DFT results

Formula, Symmetry, System, Theory, Minimum V–V nearest-neighbor distance [angstrom], Closest V···Al contact [angstrom], Closest V···Ni contact [angstrom], Minimum Al–Al nearest-neighbor distance [angstrom], Closest Al···Ni contact [angstrom], Minimum Ni–Ni nearest-neighbor distance [angstrom]
NiAl, No. 221, "vanadium atoms randomly occupying aluminum lattice sites, 11.8 per 100 lattice sites, or 24% of the Al sites, begun with parallel moments", DFT-PBEsol, 2.38, 2.77, 2.29, 2.70, 2.36, 2.60